Computed values

a-Al₂O₃ on a-InGa₃Zn₂O₈, Zn atom (bonded to 3 O at 1.98 to 2.23 Å and 1 Ga at 2.56 Å; 1.5 Å from the defect's centre; 6.5 Å into the amorphous InGa3Zn2O8 from the interface) at an O vacancy (charge 0; 6.5 Å into the amorphous InGa3Zn2O8 from the interface) in a stack by HSE (remark: one small model of the interface) => q_Zn (IAO, ground state) 1.29 e
a-HfO₂ on a-In₃GaZn₂O₈, Zn atom (bonded to 3 O at 1.90 to 2.04 Å and 1 N at 2.01 Å; bonded to the added N; 1.3 Å into the amorphous In3GaZn2O8 from the interface) at an O vacancy with added NH (charge +2; 0.4 Å into the amorphous In3GaZn2O8 from the interface) in a stack by HSE (remark: one small model of the interface; includes a wider rearrangement of the stack; the passivant doesn't stay bonded at the defect; a lower structure may be missing) => q_Zn (IAO, ground state) 1.50 e
amorphous SiO2 on amorphous InGaZnO4 (model 2), Zn atom (bonded to 4 O at 1.90 to 2.09 Å; 3.2 Å from the defect's centre; 1.8 Å into the amorphous InGaZnO4 from the interface) at an O vacancy with added F (charge +1; 4.0 Å into the amorphous InGaZnO4 from the interface) in a stack by HSE (remark: one small model of the interface; includes a wider rearrangement of the stack; atoms move off their sites) => q_Zn (IAO, ground state) 1.53 e